Computed values

- Cl(0.5 ML, fourfold hollow)/Cu(100) in a c(2×2) structure, reaction Ru(tmm)(CO)3 → C7H5O3Ru* + H* (by C-H scission, on the surface's metal atoms; Ru(tmm)(CO)3 = tricarbonyl(trimethylenemethane)ruthenium), 1.01 nm² of surface per supercell: r2SCAN+rVV10 (remark: not checked against measurements) reaction energy with the products still adsorbed, referenced to the separated reactants 2.06 eV
- clean a-HfO2 surface, reaction Ru(tmm)(CO)3 → Ru(tmm)(CO)2* + CO (Ru(tmm)(CO)3 = tricarbonyl(trimethylenemethane)ruthenium) at a full inhibitor layer of aniline (bound by aniline → C6H6N* + H*; 1.7 per nm²), 1.19 nm² of surface per supercell: rev-vdW-DF2//r2SCAN+rVV10 (remark: not checked against measurements; one patch of a glass that a learned potential made) reaction energy with the products still adsorbed, referenced to the separated reactants 0.80 eV, overall reaction energy, separated reactants to separated products 0.78 eV